Calculated properties

Ca2Ti2SnO8 [C2/m]
functional: r2SCAN+D3(BJ)-ATM
ΔEf: -3.1 eV per atom

trigonal O49Zr27 [P3m1]
functional: HSE06
calculated band gap: 0.4 eV

tetragonal Ag5Ni4 [I4/mmm]
functional: GGA-PBEsol
magnetization M: 0.2 μB per atom

orthorhombic CuGaHf [Pnma]
functional: r²SCAN
V/N: 16 Å3/atom